Calculated properties

When the (0001) surface of Mn2Fe4Ni (R-3m) (13.9 Å film) is calculated with PBEsol+DMFT, the theoretical electronic band gap is 0.00 eV.
When intermetallic Ni4PdGa3 (P4/mmm) is calculated with DFT-PBEsol, the theoretical electronic band gap is 0.00 eV.